Simulation summary

At the HISS level, a silicon vacancy close to the Si(111)/SiO2 interface (0.9 Å into the Si from interface 1, at a site bonded to 1 O + 3 Si, Fermi level at the VBM of Si, against Si) (remark: one site in one model; includes a wider rearrangement of the stack; the carrier is trapped on other atoms nearby; a lower state of another sort isn't counted; not checked against measurements) shows an E^f (q = -2) of 6.75 eV.
According to r²SCAN ΔSCF on r²SCAN+rVV10 geometries, an O atom (bonded to H and C, and to Ir of the surface) of intact adsorbed CF3COOH on (111) surface of iridium with 25% of its fcc hollows occupied by oxygen in a 2×2 superstructure (coverage 0.98 per nm²) (remark: its lab check passed, but had no case like this; at best metastable, as a reacted form is lower; a bond of the surface opens) has a BE(O 1s) relative to the Fermi edge with single-line experimental calibration of 531.44 eV.
According to ωB97M-V//ωB97X-D3(BJ), gaseous SnCl2(NMe2) (name: dichloro(dimethylamido)tin) has a N 2p component of the MO hosting the attached electron after geometry relaxation of the anion of 69 %, a H 1s component of the MO hosting the attached electron after geometry relaxation of the anion of 17 %, a Sn 5p component of the MO hosting the attached electron after geometry relaxation of the anion of 5 % and a r_rms (added-electron orbital, anion at its optimized geometry) of 1.7 Å.
According to LC-ωPBE-D3(BJ)/SMD//B3LYP-D4 with no outer waters, the aqueous conversion of [Co(C3H2O4)(OH)(H2O)3]⁻ (octahedral, quartet, ligand bound by 2 carboxyl O) to [Co(C3H2O4)(OH)(H2O)]⁻ (tetrahedral, quartet, ligand bound by 2 carboxyl O) (balanced by liquid water; ligand, in any protonation state: malonate) (remark: not checked against measurements) has a change in standard Gibbs free energy at 25 °C of -24.9 kJ/mol.
According to r²SCAN+rVV10, Hf(OEt)4 adsorbed on bare Co(0001) (coverage 0.68 per nm², intact) has a surface deformation energy of 0.38 eV, a distortion energy of the adsorbate, E_dist,ads of 1.57 eV, an E_int between the deformed adsorbate and surface of -4.48 eV and a ΔEc,nl on adsorption (nonlocal dispersion term) of -1.21 eV.
According to RPBE//rev-vdW-DF2, HCO on Mo(110) with 2.7 preadsorbed CH2CHCH2 per nm² (1.12 nm² cell) (remark: the same calculation in rev-vdW-DF2 missed its lab check on clean surfaces) has a ΔE_form with CH4, H2O and H2 gases as the energy reference of 1.07 eV and a shift in adsorption energy vs. the clean surface (positive if weaker) of 0.11 eV.
According to TASK on r²SCAN geometries, B-doped Ge (Fd-3m, 3.4×10²⁰ cm⁻³, 0.781 at.% substitutional B) (periodic array of neutral dopants, at the undoped r2SCAN lattice, no spin-orbit coupling, conduction band edge taken at L) (remark: not checked against measurements) has a host-core-aligned shift of the valence band maximum (VBM) with doping of 0.031 eV, a retained spectral weight at the valence band maximum (VBM) of 100 %, a fraction of the valence band edge state on boron of 0.7 %, a ΔEC on doping (host-core aligned) of 0.010 eV, a CBM spectral weight of 99 % and a B share of the CB edge of 0.4 %.
At the DFT-r2SCAN level, an O atom (bonded to 3 In and 1 Ga; to 2 In and 1 Ga without the defect; 2.48 Å from the defect) at interstitial H (charge -1; as a hydroxyl; nearest metals Ga at 2.4 Å, In at 2.7 Å, Ga at 2.7 Å, In at 2.9 Å and Ga at 3.2 Å) in amorphous InGaZnO4 quenched at 3 K/ps (remark: such values missed their lab check; a learned potential made the glass; it may ionize in a larger cell; metals trap two of the electrons, and in HSE06 such forms are almost never as stable as charge +1) shows a ¹⁷O quadrupole coupling C_Q (eQV_zz/h) of -3.08 MHz and a quadrupole asymmetry parameter η of 0.53.
At the r²SCAN-D4//ωB97M-V level, the gas-phase reaction Hf(NiPr2)4 → HfH(NiPr2)3 + iPrN=CMe2 (remark: not checked against measurements) shows a ΔH‡_298K for a single step of 152.5 kJ/mol.
According to HSE06-D3(BJ)//r²SCAN+rVV10, the reaction GaCH3(g) → GaCH3* (adsorption of a growth species) on clean AlN(000-1)-2×2 with Al adatoms (1.00 nm² cell) (remark: not checked against measurements) has an adsorption energy Ead (more negative means stronger binding) of -2.74 eV.
At the transition-state theory on optB88-vdW//r²SCAN+rVV10 level, the reaction Hf(NMe2)4 → Hf(NMe2)3* + NMe2* (Hf(NMe2)4 = tetrakis(dimethylamido)hafnium) at a full inhibitor layer of 3-hexyne (bound by hexyne → C6H9* + ½ H2; 3.2 per nm²) on Ru (0001), bare (1.57 nm² cell, gas at 10 Pa) (remark: not checked against measurements; from a constrained structure, not a true saddle; the final products' energy is unknown; with estimated vibrations) shows a lg(r_net / s⁻¹) per site, competing pathways excluded, T = 150 °C of -37.2, a lg(r_net / s⁻¹) per site, competing pathways excluded, T = 250 °C of -31.3 and a lg(r_net / s⁻¹) per site, competing pathways excluded, T = 350 °C of -27.4.
According to ωB97M-V//r²SCAN+rVV10, H2 adsorbed on a full inhibitor layer of acetylacetone (enol) (bound by Hacac + OH* → C5H7O2* + H2O; 3.3 per nm²) on a-HfO2 (6.7 OH/nm²) (1.19 nm² cell) (remark: r2SCAN+rVV10 missed its lab check on layers' densities and losses; one patch of a glass that a learned potential made) has an energy of molecular adsorption, with negative values meaning bound of -0.19 eV.